clean TiN(100), GaCl3 adsorbed on a full inhibitor layer of butanethiol (bound by BuSH → C4H9S* + ½ H2; 5.6 per nm²), less one molecule per cell,, 1.78 nm² cell | r²SCAN+rVV10 (remark: the reference layer relaxed to a lower form) | minimum Ga(molecule)–H(inhibitor) distance 2.35 Å | Δz of the precursor's Ga from the undisturbed layer's top heavy atom, positive above it 1.4 Å | net QTAIM (Bader) charge of the adsorbed species -0.02 e